Simulation summary

DFT-PBEsol predicts that a neutral Si antisite on the Ni site (Si(Ni)) in Ni₂MnSi (No. 225) (32-atom cell) has an average outward displacement of the defect's nearest neighbors of 0.047 Å and a displacement d_max of the most displaced host atom of 0.121 Å.

PBE+D3(BJ) gives a neutral As antisite on the Nb site (As(Nb)) in NbAs₂ (No. 139) (27-atom cell) an average outward displacement of the defect's nearest neighbors of 0.059 Å and a displacement d_max of the most displaced host atom of 0.195 Å.

DFT-PBEsol predicts that the neutral O vacancy (V(O)) (2-fold site) in BaPbZr₂O₆ (No. 25) (30-atom cell) has an average outward displacement of the defect's nearest neighbors of 0.050 Å and a displacement d_max of the most displaced host atom of 0.583 Å.

r²SCAN+D3(BJ) gives the neutral Se vacancy (V(Se)) (site 3 of 3) in In₄Se₃S (No. 156) (32-atom cell) an average outward displacement of the defect's nearest neighbors of -0.248 Å and a displacement d_max of the most displaced host atom of 0.253 Å.

DFT-PBEsol gives a neutral Sc antisite on the Mg site (Sc(Mg)) (7-fold site) in RbMg₄ScAs₄ (No. 10) (30-atom cell) an average outward displacement of the defect's nearest neighbors of 0.013 Å and a displacement d_max of the most displaced host atom of 0.175 Å.

DFT-PBEsol gives the neutral O vacancy (V(O)) (site 2 of 2) in InFe₃O₆ (No. 146) (40-atom cell) an average outward displacement of the defect's nearest neighbors of -0.003 Å and a displacement d_max of the most displaced host atom of 0.200 Å.

DFT-PBE predicts that the neutral Ti vacancy (V(Ti)) in TiIrO₄ (No. 119) (30-atom cell) has an average outward displacement of the defect's nearest neighbors of 0.211 Å and a displacement d_max of the most displaced host atom of 0.401 Å.

DFT-PBEsol gives the neutral Al vacancy (V(Al)) (10-fold site) in AlCu (No. 11) (32-atom cell) an average outward displacement of the defect's nearest neighbors of -0.064 Å and a displacement d_max of the most displaced host atom of 0.258 Å.

DFT-PBEsol predicts that the neutral Sn vacancy (V(Sn)) in kesterite-type Cu₂ZnSnS₄ (32-atom cell) has an average outward displacement of the defect's nearest neighbors of -0.105 Å and a displacement d_max of the most displaced host atom of 0.175 Å.

PBE+D3(BJ) predicts that the neutral S vacancy (V(S)) in HfZrSSe₃ (No. 156) (under +0.75% of biaxial strain in the (0001) plane, 24-atom cell) has an average outward displacement of the defect's nearest neighbors of 0.081 Å and a displacement d_max of the most displaced host atom of 0.086 Å.

DFT (LDA) gives a neutral S vacancy in zinc blende ZnS (F-43m) (32-atom cell) an average outward displacement of the defect's nearest neighbors of -0.349 Å and a displacement d_max of the most displaced host atom of 0.349 Å.

DFT-PBEsol gives a neutral Ni vacancy in Ni (Fm-3m) (27-atom cell) an average outward displacement of the defect's nearest neighbors of -0.027 Å and a displacement d_max of the most displaced host atom of 0.027 Å.

DFT (LDA) gives the neutral N vacancy (V(N)) in ScN (No. 225) (32-atom cell) an average outward displacement of the defect's nearest neighbors of 0.073 Å and a displacement d_max of the most displaced host atom of 0.073 Å.

DFT-PBEsol gives a neutral Ag-on-K antisite in KAgBr2 (P-3m1) (36-atom cell) an average outward displacement of the defect's nearest neighbors of -0.170 Å and a displacement d_max of the most displaced host atom of 0.213 Å.

DFT-PBEsol gives a neutral Sn-on-Ag antisite in Heusler LiAg2Sn (Fm-3m) (32-atom cell) an average outward displacement of the defect's nearest neighbors of 0.103 Å and a displacement d_max of the most displaced host atom of 0.304 Å.

DFT-PBEsol predicts that the neutral Ge vacancy (V(Ge)) (next to 4 Si) in Si₄Ge₃Sn (No. 156) (32-atom cell) has an average outward displacement of the defect's nearest neighbors of -0.182 Å and a displacement d_max of the most displaced host atom of 0.381 Å.

DFT-PBEsol predicts that the neutral Hf vacancy (V(Hf)) (site 2 of 2) in Hf₃ZrO₈ (No. 115) (48-atom cell) has an average outward displacement of the defect's nearest neighbors of 0.098 Å and a displacement d_max of the most displaced host atom of 0.181 Å.

DFT-r2SCAN predicts that the neutral Sn vacancy (V(Sn)) in SnGe₇Si₂ (No. 8) (40-atom cell) has an average outward displacement of the defect's nearest neighbors of -0.375 Å and a displacement d_max of the most displaced host atom of 0.497 Å.

DFT-PBE gives a neutral Au antisite on the Sn site (Au(Sn)) (site 1 of 2) in Au₃Ag₃Sn₂ (No. 38) (32-atom cell) an average outward displacement of the defect's nearest neighbors of -0.048 Å and a displacement d_max of the most displaced host atom of 0.100 Å.

PBE+D3(BJ) predicts that the neutral S vacancy (Vac(S)) (next to 3 V) in WVS₄ (No. 187) (24-atom cell) has an average outward displacement of the defect's nearest neighbors of 0.188 Å and a displacement d_max of the most displaced host atom of 0.520 Å.

DFT (LDA) predicts that the neutral B vacancy (V(B)) in LaB₄C₂ (No. 123) (28-atom cell) has an average outward displacement of the defect's nearest neighbors of -0.040 Å and a displacement d_max of the most displaced host atom of 0.111 Å.

DFT-PBE gives the neutral Ga vacancy (V(Ga)) (site 1 of 4) in InGa₄AlP₆ (No. 156) (36-atom cell) an average outward displacement of the defect's nearest neighbors of -0.159 Å and a displacement d_max of the most displaced host atom of 0.464 Å.

DFT-PBEsol gives a neutral Mo antisite on the Nb site (Mo(Nb)) in NbMoN₂ (No. 187) (36-atom cell) an average outward displacement of the defect's nearest neighbors of -0.023 Å and a displacement d_max of the most displaced host atom of 0.025 Å.

DFT-r2SCAN predicts that a neutral Ti antisite on the Zr site (Ti(Zr)) (site 2 of 2) in HfZr₂Ti₂N₅ (No. 8) (30-atom cell) has an average outward displacement of the defect's nearest neighbors of -0.047 Å and a displacement d_max of the most displaced host atom of 0.061 Å.